Computed values

* slab model of the tetragonal ZrO2 (112) surface (P42/nmc, free-standing, 10 cation layers), indices in the a, b, c = 3.6, 3.6, 5.2 Å setting, adsorbate-free: LDA on r2SCAN+rVV10 geometries (remark: not checked against measurements) surface energy (mean of both faces) 1.83 J/m², energy relative to the bulk monoclinic (P21/c) phase 477.9 meV per cation, energy of the crystal that it was cut from relative to the bulk monoclinic (P21/c) phase 54.7 meV per cation, magnitude of the difference between its faces' vacuum levels 0.00 eV
* slab model of the tetragonal Hf0.5Zr0.5O2 (112) surface (P42/nmc, free-standing, 8 cation layers), alternating Hf/Zr planes, NH replacing O at a coverage of 1 per 37 Å² per side, indexed to a 3.6 × 3.6 × 5.2 Å cell: r2SCAN on r2SCAN+rVV10 geometries (remark: not checked against measurements; it may have no barrier to the lower form; only metastable) surface energy (mean of both faces, relative to the crystal and free NH3 and H2O at 0 K) 2.15 J/m², energy relative to the bulk monoclinic (P21/c) phase and free NH3 and H2O at 0 K 729.9 meV per cation
* freestanding (010)-oriented antipolar Pbca HfO2 thin film with a thickness of 6 cation layers, indices based on a 10.0 × 5.2 × 5.0 Å unit cell, +1.5% in-plane biaxial strain, no adsorbates: r2SCAN+rVV10 (remark: not checked against measurements) surface energy (mean of both faces, relative to the equally strained crystal) 2.06 J/m², energy relative to the bulk monoclinic (P21/c) phase without strain 600.9 meV per cation, energy of the equally strained crystal that it was cut from relative to the bulk monoclinic (P21/c) phase without strain 44.2 meV per cation, magnitude of the difference between its faces' vacuum levels 0.00 eV
* anatase TiO2 (100) (bulk I41/amd, free-standing slab, 8 cation layers), 2 by 1 cell, each surface having taken up 2 NH3 for every 72 Å²: r2SCAN on r2SCAN+rVV10 geometries (remark: not checked against measurements) surface energy (mean of both faces, relative to the crystal and free NH3 at 0 K) 0.44 J/m², energy change from the bare film (per NH3 taken up, negative if favorable) -0.772 eV